DFT results

substitutional Sn (on Ti) at the (113) twin interface in Strukturbericht C54 TiSi2, 1.4 solutes/nm², a < b < c setting / r2SCAN meta-GGA (remark: not checked against measurements) / minimum E_seg with respect to an equivalent bulk TiSi2 site (negative if bound): -2.07 eV